Simulation summary

Task: estimate the B2GP-PLYP-D3(BJ)//ωB97X-D3(BJ) result for the reaction Ru(CO)2(PF3)(g) + e⁻ → Ru(CO)2⁺(g) + PF3(g) + 2e⁻ (remark: not checked against measurements).
Answer: E_th (thermochemical, 0 K) 9.52 eV